First-principles data

| Crystal | Space group | Case | Method | Maximum distance from Al to its first-shell neighbors [Å] | out-of-plane strain normal to (001) [%] |
|---|---|---|---|---|---|
| orthorhombic TbAl4 | Imma, orthorhombic | -2% equibiaxial strain in (001) | DFT-PBEsol | 3.125 | 1.154 |